Pd-Sn compound PdSn4 [Ccce], (001) slab, 6.4 Å film by PBEsol => mean NN distance 2.638 angstrom, height difference between the highest and lowest nuclei in the film 4.923 angstrom, separation of the closest pair of atoms 2.614 angstrom